Computed values

1. (112̄0)-oriented CN₂Nb₂W surface [P6̄m2], t_film = 5.9 Å: r²SCAN+SOC N(E) within ~0.2 eV of E_F 0.492 states/eV per atom